DFT results

* YCuOTe (P4/nmm), (001) surface, ending in half a plane of Cu over Te: r²SCAN γ_surf 0.74 J/m²
* Zn2Si2As3P (C2), (100) surface, ending in half a plane of As over ZnSi, from the bulk band edges: HSE electron affinity (EA) 3.93 eV
* Zn3Se2S (Cc), interstitial H: HSE (+/−) level relative to the valence band maximum 1.85 eV, (+/−) level's depth below the conduction band minimum 0.82 eV
* ordered BeSe0.5S0.5(1 0 3) (I-42d), terminated by a half layer of Be over Se, from the bulk band edges: r²SCAN electron affinity (EA) 3.22 eV